DFT results

formula, case, functional, remark, quadrupole coupling C_Q of ⁶⁷Zn [MHz]
"InGaZnO₄ (amorphous, low density, 5.53 g/cm³)", "Zn atom (bonded to 4 O; 3.89 Å from the defect) at interstitial H (charge -1; as H on metal; nearest metals Zn at 1.6 Å, Zn at 1.7 Å, In at 3.2 Å, In at 3.4 Å and Zn at 3.4 Å)", HSE06 on r2SCAN geometries, such values missed their lab check; a learned potential made the glass; usually not the lowest form at this charge, -28.4